Computed values

Calculations on H interstitial near the interface of SiO2 on the (0001) and (000-1) faces of 4H-SiC, model 3 (interface 2, 4H-SiC(000-1) (C face) against a-SiO2, site 2.4 Å into the SiO2, nearest neighbours 1 O for charge +1 and 1 O for charge -1) with HSE06 (remark: one site in one model; shallow levels aren't counted; includes a wider rearrangement of the stack; its rebonding leaves an atom further out short of a bond; involves a charge that breaks a bond of the interface's own; the H stays a proton, with its electrons on the stack's own atoms; its depth differs with its charge) yield a stable charge with the Fermi level at the VBM of 4H-SiC of 1 e and a stable charge with the Fermi level at the CBM of 4H-SiC of -1 e.